We ran r2SCAN+rVV10 on Ag2Ge2RuS5 (space group P1) and found that its volume is 20 Å³/atom. When RuMn$_{3}$Si (space group P4/nmm, no. 129) is calculated with r²SCAN, the volume is 13 Å³/atom. When Re$_{7}$W$_{2}$Zr$_{4}$ (space group R$\bar{3}$m, no. 166) is calculated with r²SCAN, the density is 15.07 g/cm³, the energy above competing phases is 48 meV/atom, the cohesive energy is 7.34 eV/atom and the states at Fermi level is 0.65 per eV per atom. When the (10-14) surface of alpha-AlF3 (space group R-3c) is calculated with r²SCAN, the surface energy is 1.2 J/m2. When In$_{2}$W$_{3}$Ti$_{5}$ (space group Pmmm, no. 47) is calculated with r²SCAN, the net moment is 0.0 μB/atom. We ran r2SCAN+rVV10 on ScCaSrO$_{3}$Cl (space group P4/nmm, no. 129) and found that its shear modulus is 52 GPa and its Young's modulus is 131 GPa. We ran r²SCAN on the (121) surface of Ta2CoB2 (space group Immm) and found that its surface energy is 3.5 J/m2. When the silicon nitride (1 2 0) surface (space group Imma, no. 74) is calculated with r²SCAN, the ionization energy is 5.8 eV. When La2Co3CuGe4 (space group P-4m2) is calculated with r²SCAN, the energy of formation is -0.5 eV/atom. We ran r²SCAN on Pt$_{5}$NiSr$_{3}$ (space group Imma, no. 74) and found that its density is 12.37 g/cm³, its energy above competing phases is 28 meV/atom, its cohesive energy is 5.07 eV/atom and its states at Fermi level is 0.70 per eV per atom. When N$_{3}$O$_{15}$Zr$_{4}$P$_{2}$F$_{11}$ (space group P1, no. 1) is calculated with r²SCAN, the density is 2.24 g/cm³ and the cohesive energy is 5.21 eV/atom. When Cu5InO4 (space group P2/c) is calculated with r²SCAN, the density is 6.51 g/cm³, the energy above competing phases is 63 meV/atom and the cohesive energy is 4.11 eV/atom.